HfTiNi₂SiGe (space group Cm, no. 8) by LDA (remark: doubtful: it includes the strain energy of another functional's geometry) -> mixing energy relative to HfTiNi₂Si₂ and HfTiNi₂Ge₂ in the R3m structure -1.183 meV atom⁻¹
Hf2Ti2Ni4Si3Ge (space group Cm) by mBEEF (remark: doubtful: it includes the strain energy of another functional's geometry) -> mixing energy relative to HfTiNi₂Si₂ and HfTiNi₂Ge₂ in the R3m structure 2.210 meV atom⁻¹
Hf₂Ti₂Ni₄SiGe₃ (space group Cm, no. 8) by LDA (remark: doubtful: it includes the strain energy of another functional's geometry) -> mixing energy relative to HfTiNi₂Si₂ and HfTiNi₂Ge₂ in the R3m structure 2.480 meV atom⁻¹